According to DFT (r2SCAN), a Zn atom (with a share of the trapped electrons; neighbours O at 1.96, 1.99 and 2.11 Å; nearest metal Ga at 2.46 Å; 3.58 Å from the defect) at interstitial H (charge -1; as a hydroxyl; nearest metals In at 2.6 Å, Zn at 2.6 Å, Ga at 2.7 Å, In at 2.7 Å and In at 2.7 Å) in a-InGaZnO$_4$ (remark: not checked against measurements; a learned potential made the glass; metals trap two of the electrons, and in HSE06 such forms are almost never as stable as charge +1; without the cell's charged background, about 0.2 eV higher per unit of positive charge; with the core hole its sign may differ) has a Zn 1s binding energy shift without final-state effects, relative to the Zn average in the defect-free film of 0.74 eV and a ΔE$_B$(Zn 1s, initial state) with respect to the same site in the defect-free cell of 0.43 eV.